Computed values

| formula | symmetry | system | method | remark | result |
|---|---|---|---|---|---|
| pre-reactive complex of the gas-phase protonolysis reaction NiCl2 + CH3C(O)OH -> Ni(CH3C(O)O)Cl + HCl | - | triplet state | ωB97X-D3(BJ) | - | Ni–Cl distance (bond broken in the reaction) 2.18 Å; MBO(Ni–Cl) for the bond broken during the reaction 0.83; H–O distance (bond broken in the reaction) 1.00 Å; MBO(H–O) for the bond broken during the reaction 0.86; Ni–O distance (bond formed in the reaction) 1.99 Å; Mayer bond order of the Ni–O bond formed in the reaction 0.40 |
| CuAu-I ordered InGaAs2 | - | Fe_Ga center, M_tot = 5 μ_B at q = 0, M_tot = 4 μ_B at q = -1 | HISS | - | configuration coordinate displacement ΔQ for the 0/-1 transition 1.42 amu^½ Å; maximum ionic displacement between the 0 and -1 charge states 0.04 Å |
| Si-I | - | Sb_Si–Se_Si center, defect charge 0, electron spin 1/2, point symmetry close to C_3v | DFT-HSE06 | probably depends on the cell's size | summed spin population Σρ(Sb) 0.01 electrons; summed spin population Σρ(Se) 0.03 electrons; summed spin population Σρ(Si) 0.97 electrons |
| diamond(100)-(2×1), with one H on each dimer atom, after replacing 4.0 H per nm² by Cl | - | reaction H(surface) + HCl(g) → Cl(surface) + H2(g), surface area of 1.01 nm² per cell | r²SCAN+rVV10 | this method missed its lab check on metals | coverage-averaged reaction energy, 0 → this coverage 0.61 eV; average ΔE of reaction over the coverage range from 1.0 per nm² to the present coverage 0.62 eV |
| NbP | I4_1md | free-standing (100) nanofilm (thickness 0.67 nm), thickness: 4 atomic layers, top-side adsorbate: ordered F at 2.6 atoms/nm², temperature: 300 K, transport direction: [010], partitioning: atomic-sphere projection | DFT-r2SCAN | - | fraction of the ballistic conductance carried by the adsorbed F atoms 0.7 %; G_layer/G_total (ballistic, layer 1 from the top, Nb/P) 25.1 %; G_layer/G_total (ballistic, layer 2 from the top, Nb/P) 18.1 %; G_layer/G_total (ballistic, layer 3 from the top, Nb/P) 21.5 %; G_layer/G_total (ballistic, layer 4 from the top, Nb/P) 34.6 % |
| zinc-blende GaP | F-43m | As on Ga's site, charge -1, spin 1/2, about C3v symmetry, nucleus: P with 4 Ga at 2.36 Å, 5.91 Å from the atom with the most spin, mean of 6 alike | DFT-HSE06 | the isotropic part lacks core polarization | smallest-magnitude principal value of the ³¹P hyperfine tensor 20.0 MHz; middle principal phosphorus-31 HFC value by magnitude 20.8 MHz; ³¹P principal hyperfine coupling constant (largest in magnitude) 24.6 MHz |
| Si-rich a-SiN:H with 13 at.% H (Si52N56H16 model) | - | reaction Si-Si + HCl → Si-Cl + H-Si of one molecule with one Si-Si bond, at one representative 2.28 Å bond, attacked Si coordinated to 2 N and 2 Si, leaving Si coordinated to 2 N and 2 Si at 86°, 102° and 119° to that bond | r²SCAN+rVV10 | this method missed its lab check on reaction energies; the glass is a bond-switching model; other bonds change too; the attacked bond doesn't fully break | ΔG of reaction at 25 °C, 1 bar per gas 1.19 eV; ΔG of reaction at 400 °C, 1 bar per gas 1.79 eV; ΔG of reaction at 900 °C, 1 bar per gas 2.56 eV |
| bare (0001)-oriented β-Si3N4 surface | - | surface Si atom (bonded to 3 N, and to O of the adsorbate; 0.3 Å below the adsorbate-free surface's top heavy atom; one of 3 alike) beside intact adsorbed W(CO)6, at a coverage of 0.67/nm² | HSE06 ΔSCF on r²SCAN+rVV10 geometries | its lab check passed, but had no case like this; the surface is metastable, as it has a lower form | E_B(Si 2p3/2) (adsorbate-free surface E_vac = 0, calibrated to one experimental line) 107.48 eV; Si 2p3/2 core-level shift with respect to the substrate line 0.67 eV |
| B-precovered Ir(111) (21.3 B per nm²) with adsorbed IrCl3 | - | in-plane cell area 1.03 nm² | RPBE//rev-vdW-DF2 | the same calculation in rev-vdW-DF2 missed its lab check on clean surfaces; the surface itself rearranges; it may split as it lands; the search may have missed a lower arrangement of the layer | ΔE_ads (negative for stable adsorption) -3.94 eV |
| BiSbTe3 | P2/m | Mg_Sb center, ordered phase of the alloy | DD-RSH-CAM | - | d_min(Mg–Te), q = -1 2.93 Å; Δr(Mg) from the lattice site, q = -1 0.05 Å |
| N-on-O substitutional defect near the amorphous SiO2/amorphous InGaZnO4 heterointerface | - | 1.3 Å into the amorphous InGaZnO4 from interface 1, at a site bonded to 1 Ga + 2 In, Fermi level at the VBM of amorphous InGaZnO4, against N2 molecules and O2 molecules | DFT-HSE06 | one site in one model; includes a wider rearrangement of the stack; a lower state of another sort isn't counted; not converged with the cell's size; an unsure charge correction; not checked against measurements | ΔH_f (q = +5) -5.16 eV |
| the reaction N2H4* → NH2NH* + H* on Ru(10-15) precovered with 5.9 C2H5 per nm² | - | 1.35 nm² cell | RPBE//rev-vdW-DF2 | not checked against measurements; the layer rearranges into a lower form than its reference; the layer rearranges into a higher form than its reference, and a lower one may exist; the layer has a lower arrangement that the search missed; the search may have missed a lower arrangement of the layer | ΔE of reaction with adsorbates at infinite separation -0.13 eV |
| zinc-blende GaAs | - | Ti_i center, charge +1, spin 3/2, about Td symmetry, nucleus: Ti with 4 Ga at 2.63 Å and 6 As at 2.85 Å, part of the defect and with the most spin | DFT-HSE06 | transition-metal guests' couplings missed their lab check; the orbital term is left out, and may be large | dipolar hyperfine constant T for ⁴⁷Ti (A∥ = a_iso + 2T) 0.00 MHz |
| monoclinic HfO2, space group P21/c, doped with magnesium (6.25% of cation sites) and containing 3.12% compensating oxygen vacancies | - | coherent with the (001) plane of the polar phase at -2% biaxial strain, in its own most stable orientation, one SQS supercell (Hf30Mg2O62) | r²SCAN+rVV10 | not checked against measurements | calculated energy gap (counting any defect levels) 4.33 eV |
| indium zinc oxide (amorphous, 1 In per 2 Zn) | - | Zn atom (with a share of the trapped electrons; neighbours O at 1.94, 1.95 and 2.00 Å; nearest metal In at 2.61 Å; 3.31 Å from the defect) at interstitial H (charge -1; as a hydroxyl; nearest metals In at 2.5 Å, In at 2.6 Å, In at 2.8 Å, In at 2.9 Å and In at 3.3 Å) | HSE06 ΔSCF on r²SCAN geometries | not checked against measurements; a learned potential made the glass; metals trap two of the electrons, and in HSE06 such forms are almost never as stable as charge +1; includes a lasting rearrangement of the glass; without the cell's charged background, about 0.2 eV higher per unit of positive charge | Zn 2p BE shift vs. mean Zn BE of the defect-free film -0.02 eV |
| HfZrO4 | Pc | F_O–La_Zr center, polar o-phase, (001) planes stacked Hf/Zr/Hf/Zr, q = 0, O site with 2 × d(Zr–O) of 2.04–2.16 Å and 1 × d(Hf–O) of 2.13 Å | DFT-r2SCAN | - | net atomic charge from Bader analysis for one O atom 2.4 Å from the center of the defect -1.31 e; average Bader charge of 2 O atoms 2.6 Å from the defect center -1.34 e; net atomic charge from Bader analysis for one O atom 2.7 Å from the center of the defect -1.31 e; net atomic charge from Bader analysis for one Zr atom 2.9 Å from the center of the defect 2.67 e; net atomic charge from Bader analysis for one Hf atom 2.9 Å from the center of the defect 2.65 e; average Bader charge of 3 O atoms 3.0 Å from the defect center -1.33 e |